Computed values

| crystal | symmetry | case | theory | remark | largest single-site spin moment (m$_{max}$) [Bohr magnetons] |
|---|---|---|---|---|---|
| MoCoSi | #216 | (110) surface, thickness t = 9.8 Å | GGA-PBE | - | 0.041 |
| RbFeCl3 (10-10) surface | P6_3/mmc, hexagonal | film thickness 12.2 Å | r²SCAN | - | 3.548 |
| CuCrS2 | R3m | (11-20) surface, 5.2 Å film | SCAN | - | 3.221 |
| Ti$_{3}$VO$_{8}$ | #8 | - | LDA | - | 0.620 |
| Cd$_{3}$CoS$_{4}$ | #38 | - | HSE | - | 2.602 |
| Na$_{2}$ReIBr$_{5}$ | - | atomically thin sheet | r²SCAN | - | 2.518 |
| Ca2Ti2MnO8 | C2/m | (110) surface, 5.2 Å film | r²SCAN | - | 2.501 |
| V$_{2}$Cl$_{2}$FBr$_{3}$ | - | atomically thin sheet | r²SCAN | doubtful | 1.562 |